According to PW91, rhombohedral Mg₂TaMoO₆ (R3) (remark: not the ground state) has a calculated widest gap near the Fermi level of 0.769 eV and a calculated gap between filled and empty levels of 0.769 eV. According to rev-vdW-DF2, a (11-20) film of ZrB₂ (about 8 Å thick, with Hf for the outermost Zr) has a density of states within about 0.2 eV of the Fermi level of 0.465 states/eV per atom. At the DFT-LDA level, the L12 Ni₃Si(111) surface (4.0 Å film) (remark: doubtful: it includes the strain energy of another functional's geometry) shows a surface energy of 2.4 J/m2. At the PBE+D3(BJ) level, a sheet of orthorhombic W₂Se₃Te (Pmc2₁) (1 layer) shows a mean distance to the nearest neighbour of 2.569 Å, a height between the outermost atoms of 3.585 Å, a lattice constant a of 3.342 Å and a lattice constant b of 5.774 Å. At the HSE06@PBE level, a sheet of BiBr3 (C2/m) (2 layers) shows a calculated band gap of 3.6 eV. At the DFT (PBEsol) level, orthorhombic Li₂SiO₃ (Cmc2₁) shows a calculated band gap of 5.2 eV. According to HSEsol, neutral antisite Mo on the Se sublattice (MoSe) (site 3 of 3) in trigonal Mo₄S₅Se₃ (P3m1) (36-atom cell) has a calculated widest gap near the Fermi level of 0.285 eV, a calculated gap between filled and empty levels of 0.285 eV, a net spin moment of the cell of 2 μB and a largest spin moment on one atom of 2.230 μB. According to DFT (PBE), cubic FeNi₃O₄ (Pm3̄m) (remark: not the ground state; doubtful) has a density of states within about 0.4 eV of the Fermi level of 0.820 states/eV per atom and a spin polarisation near the Fermi level of -61.14 %. At the DFT (PBEsol) level, HfNbZrTiO8 (Pm) shows an energy of formation of -3.2 eV/atom. According to DFT (PBE), a sheet of monoclinic SnPtS₂Se₂ (Pm) (2 layers) (remark: doubtful) has an ionization energy of 5.2 eV. According to DFT (PBE), the ilmenite LiNbO₃(0001) surface (4.7 Å film) has an electron affinity of 2.7 eV. In experiments on LiNbO3 (R3c), the electron affinity is 1.5 eV. At the DFT (PBE) level, the tetragonal Si₅C₂Ge₃(100) surface (I4̄m2) (7.1 Å film) shows a surface energy of 0.9 J/m2.